Calculated properties

Compound, Space group, System, Functional, Result
monoclinic Ba₄Sr₃Ca₂, C2/m, -, r2SCAN+SOC, density of states within about 0.2 eV of the Fermi level 1.414 states/eV per atom
Ti4C3O, Cmmm, -, TASK, density of states within about 0.4 eV of the Fermi level 0.294 states/eV per atom
orthorhombic CaPbHf₂O₆, Imm2, "neutral Ca_Pb, 40 atoms per supercell, pure elements as reference", SevenNet-l3i5 (machine-learned potential), defect formation energy -4.05 eV
Sc2TaNbO8, C2, "N substituting for O (site 4 of 4), 1 in 32", GGA-PBEsol, net spin moment of the cell 1 μB